DFT results

According to rev-vdW-DF2, an atomically thin sheet of trigonal InSiTe3 (P-31m, #162) (3L) has a conduction-band effective mass of 0.25 m₀.
According to HSEsol, a (11-20) slab of KYbS2 (thickness ~8 Å, Cs replacing the outermost K atoms) (remark: 4f levels left out) has a calculated direct band gap of 3.257 eV.
According to HSE06, a strontium dopant on a calcium site (Sr_Ca) in tetragonal CaAgAsO4 (I-4, #82) (1 of 4 replaced) (remark: doubtful: it includes the strain energy of another functional's geometry) has a substitution energy of 0.16 eV.
At the vdW-DF-C09 level, neutral antisite scandium on the gallium sublattice (Sc_Ga) in hexagonal ScGaO3 (P63/mmc, #194) (30-atom host supercell, chemical potentials taken from the elemental phases) (remark: doubtful: it includes the strain energy of another functional's geometry) shows a defect formation enthalpy ΔH_f of -5.01 eV.
At the HSE12s level, the (100) face of monoclinic Co3PtNi2 (C2/m, #12) (11.4 Å thick film) (remark: doubtful: the run may have ended in a false, metastable or unconverged electronic or spin state) shows a maximum spin magnetic moment on a single atom of 2.530 μB.
According to r²SCAN, a neutral Y-on-Pt antisite in YPt2Cu (P4/mmm) (32-atom cell) has an average outward displacement of the defect's nearest neighbors of 0.080 Å and a maximum displacement of a host atom from its unrelaxed position of 0.162 Å.
According to LAK, neutral antisite vanadium on the aluminum sublattice in rhombohedral Zr2V3Al (R-3m, #166) (24-atom simulation cell) has a DOS within ~0.4 eV of E_F of 1.344 states/eV per atom.
According to PBE0, an antimony dopant on a sulfur site (Sb_S) (site 3 of 4) in rhombohedral MgZn4S4Te (R3m, #160) (1 of 16 replaced) has a calculated E_LUMO − E_HOMO of 0.000 eV.
According to r²SCAN, a lead dopant on a tin site (Pb_Sn) in orthorhombic Ca2SnO4 (Pbam, #55) (1 of 4 replaced) has a substitution energy of 2.60 eV.
At the r²SCAN level, a lanthanum dopant on an yttrium site (La_Y) in triclinic Y2CoS2Te2O14 (P-1, #2) (1 of 4 replaced) shows a total spin magnetic moment of the cell of 6 μB and a maximum spin magnetic moment on a single atom of 2.644 μB.
According to PBEsol, alpha-TiCu4 has a DOS within ~0.2 eV of E_F of 0.511 states/eV per atom, a G_H of 57.48 GPa, a Young's modulus (Voigt–Reuss–Hill average) of 154.4 GPa, a C11 of 215.5 GPa, a C12 of 120.4 GPa and a C13 of 151.6 GPa.
According to HSE12, rhombohedral In6AlAs6Sb (R3m, #160) has a calculated E_LUMO − E_HOMO of 0.065 eV.
At the HSE06 level, Cs2KRbMg2Cd2Sb4 (Fmm2) shows a mean bond length at the K site for 8-fold coordination of 3.673 Å.
At the LDA level, the (11-20) face of hexagonal RhSn (P63/mmc, #194) (7.8 Å thick film) (remark: doubtful: it includes the strain energy of another functional's geometry) shows a surface energy per unit area of 1.59 J m⁻².
At the PBEsol level, the (100) face of tetragonal KLi2F3 (I4/mmm, #139) (7.5 Å thick film) shows a valence band maximum below the vacuum level of 7.13 eV.
At the HSE06 level, a potassium dopant on a barium site (K_Ba) in monoclinic Ba2SrTi3O9 (Cm, #8) (1 of 4 replaced) (remark: doubtful: it includes the strain energy of another functional's geometry) shows a substitution energy of 5.36 eV.
At the r²SCAN level, hexagonal TbPt2In (P63/mmc, #194) shows a magnetic moment per atom of 1.53 μB/atom.
According to r²SCAN, the (110) face of monoclinic Sn2SiGe2 (C2/m, #12) (9.7 Å thick film) (remark: doubtful) has a DOS within ~0.2 eV of E_F of 0.444 states/eV per atom.
According to PBEsol, tetragonal RbKNaReO4 (I-4, #82) (remark: doubtful: the cell and its end members may not have kept one structure) has an enthalpy of mixing ΔH_mix from the I-4 end members RbK2ReO4 and RbNa2ReO4 of -11.76 meV per atom.
At the PET-OMAD-S (machine-learned potential) level, tetragonal Ti3RhPt2 (P4/mmm, #123) (remark: without LO-TO splitting) shows a maximum zone-center phonon frequency (no LO-TO splitting) of 269 cm^-1.
At the PBEsol level, a (010) slab of FePd5 (thickness ~11 Å, Pt replacing the outermost Pd atoms) shows a work function of 5.51 eV.
At the PBEsol level, a mercury dopant on an indium site (Hg_In) in hexagonal InGaO3 (1 of 8 replaced) shows a substitution energy of 4.55 eV.
At the PBEsol+U level, the (110) surface of MgZnSe2 (Pna21) (10.7 Å film) (remark: doubtful: it includes the strain energy of another functional's geometry) shows a surface energy per unit area of 0.57 J m⁻².
According to M06-SX, a neutral fluorine interstitial (F_i) in trigonal TlIrCrO6 (P312, #149) (27-atom simulation cell) (remark: doubtful) has a total spin magnetic moment of the cell of 1 μB and a maximum spin magnetic moment on a single atom of 2.353 μB.